First-principles data

| Formula | Symmetry | System | Theory | Remark | Result |
|---|---|---|---|---|---|
| NbSnS2Se2 | P-3m1 | neutral S-on-Se antisite, 24-atom cell, from the pure elements | MS1 | doubtful: it includes the strain energy of another functional's geometry | ΔEf -0.28 eV |
| SrCaGe | P-62m | - | HSE06 | doubtful: it includes the strain energy of another functional's geometry | formation energy per atom -0.61 eV/atom |
| Sc2RuPd | P4/mmm | - | r2SCAN | - | unit-cell parameter a 3.254 Å; cell parameter along the c axis 6.419 Å |
| Co2Cu5 | C2/m | (100) surface, 8.2 Å film | HSE06 | doubtful: it includes the strain energy of another functional's geometry | E_surf 1.41 J m⁻² |
| Ba2Mg6In | C2/m | (100) face, 10.6 Å thin film | HSE06 | doubtful | density of electronic states g(E) within roughly 0.2 eV on either side of the Fermi level 0.625 states/eV per atom |
| Nb3Si2 | P4/mbm | Sr(Nb) defect (6-fold site), 1/18 substitution | PET-OMat-S (machine-learned potential) | - | energy of substitution 3.31 eV |
| TaWMo4Al2 | R-3m | (11-20) face, 4.4 Å thin film | r2SCAN | - | density of electronic states g(E) within roughly 0.2 eV on either side of the Fermi level 0.699 states/eV per atom |
| MgPd6Ga8 | - | slab cut parallel to the (10-11) plane, ~12 Å thick, indexed on the ordered crystal's axes, outermost Ga replaced by Al | r2SCAN | - | electron work function 4.46 eV |
| Cd2SSe | P3m1 | neutral V(Se) defect (site 1 of 2), supercell size: 32 atoms | r2SCAN | - | average outward relaxation of the first-neighbor shell around the defect -0.244 Å; maximum host-atom displacement 0.565 Å |
| Pt4Zn2InGa | Amm2 | - | r2SCAN | - | density of electronic states g(E) within roughly 0.4 eV on either side of the Fermi level 0.252 states/eV per atom |
| UCu5 | F-43m | neutral Cu(U) defect, supercell size: 24 atoms | SOGGA | doubtful: the cells may be in different spin or electronic states, so their differences needn't come from the stated change | total spin magnetic moment of the cell 0.001 μB |
| Zr2N2O | I4/mmm | neutral Zr(i) defect, supercell size: 25 atoms | HISS | - | calculated largest gap near EF 2.142 eV; calculated occupied-unoccupied gap 0.000 eV; total spin magnetic moment of the cell 2 μB; maximum spin magnetic moment on a single atom 0.568 μB |
| Ti3VMoC5 | Cm | - | LDA | - | calculated band gap 0.00 eV |
| CaFe2SiP | - | (100) film, about 8 Å thick, with Ba for the outermost Ca | PBEsol | - | magnetization M 0.33 μB per atom |
| zircon-type LuVO4 | I4_1/amd | Na(Lu) defect, 1/6 substitution | r2SCAN | - | energy of substitution 10.60 eV |
| Hf2ZrAgN | P2/m | C(N) defect, 1/6 substitution | r2SCAN | - | density of electronic states g(E) within roughly 0.4 eV on either side of the Fermi level 0.467 states/eV per atom |
| Au3Ag3Al2 | P-62m | (10-10) surface, 6.3 Å film | PET-OMat-S (machine-learned potential) | - | E_surf 0.93 J m⁻² |
| BaV2CoO8 | P-3 | - | r2SCAN | - | maximum spin magnetic moment on a single atom 3.275 μB |
| Bi3InTe6 | Cm | Sb(Te) defect (site 6 of 6), 1/18 substitution | HSE06+D3(BJ) | - | calculated occupied-unoccupied gap 0.000 eV |
| IrNi5 | Amm2 | (010) face, 6.4 Å thin film | PBEsol | - | density of electronic states g(E) within roughly 0.2 eV on either side of the Fermi level 1.685 states/eV per atom; spin polarisation in the vicinity of the Fermi level -49.89 %; maximum spin magnetic moment on a single atom 0.801 μB |
| Ru2Al3 | I4/mmm | Nb substituting for Ru, 1 in 10 | PBEsol | - | energy of substitution 1.63 eV |
| Sr2ScO3Cl | P4/nmm | (100) face, 8.1 Å thin film | PBEsol | - | E_vac − E_CBM 1.58 eV |
| Y5CuIn4 | P4/mmm | (110) face, 4.9 Å thin film | r2SCAN | - | electron work function 3.18 eV |
| PdAu2Zn5 | C2/m | In(Pd) defect, 1/4 substitution | PBEsol | - | energy of substitution 1.91 eV |
| BaTeSe2 | C2/c | neutral Te(Se) defect, pure-element reservoirs, 32-atom supercell | WC | doubtful: it includes the strain energy of another functional's geometry | ΔEf 0.39 eV |
| Ta2W3Mo4 | P-3m1 | Hf(Mo) defect (next to 1 Mo, 3 Ta and 4 W), 1/16 substitution | PET-OMat-S (machine-learned potential) | - | energy of substitution 0.49 eV |
| Nb2Co3Ag | Ama2 | (010) face, 8.3 Å thin film | r2SCAN | - | density of electronic states g(E) within roughly 0.2 eV on either side of the Fermi level 1.105 states/eV per atom |
| Sn7Ge4Si3 | Cm | As(Ge) defect (next to 3 Ge and 1 Sn), 1/12 substitution | r2SCAN | - | energy of substitution 0.31 eV |
| Hf2MnIn | P4/mmm | - | PET-OMat-S (machine-learned potential) | - | formation energy per atom -0.19 eV/atom |
| CdHg2ZnTe4 | P-4m2 | neutral Hg(Zn) defect, supercell size: 32 atoms | HSE06 | - | calculated largest gap near EF 0.680 eV; calculated occupied-unoccupied gap 0.680 eV |
| MgZr3C2 | P63/mmc | B substituting for C, 1 in 12 | LDA | doubtful: it includes the strain energy of another functional's geometry | energy of substitution 1.12 eV |
| ScInCrWO8 | P3m1 | - | N12 | - | photon energy at which the absorption coefficient reaches 10 μm⁻¹ 2.477 eV; 589 nm reflectivity 17.85 %; index of refraction at 589 nm 2.463; extinction coefficient k at 589 nm 0.000; index of refraction at 193 nm 1.924; extinction coefficient k at 193 nm 1.638 |